Calculated properties

r2SCAN meta-GGA predicts that P substituting for N (site 3 of 4) in Sc6GaN7 (I4/mmm) (14.3% P) has a cell length a of 3.294 angstrom, a lattice constant c of 32.34 angstrom, a mean dopant–neighbour distance over the 6 closest atoms of 2.491 angstrom and a relative change in volume per atom of 12.50 %.
rVV10 predicts that RbO8 (P-1) has an enthalpy of formation of -0.48 eV atom⁻¹.
r²SCAN+D3(BJ)-ATM predicts that a neutral S vacancy (site 1 of 3) in Ba2VS4 (P21/m) (28-atom cell, from the pure elements) (remark: doubtful: it includes the strain energy of another functional's geometry) has an energy of formation of 3.42 eV.
vdW-DF-cx gives Ti_{Hf} in Hf₄Co₇Ge₆ (Im-3m, no. 229) (1/8 substitution) (remark: doubtful: it includes the strain energy of another functional's geometry) a substitution energy of 0.40 eV.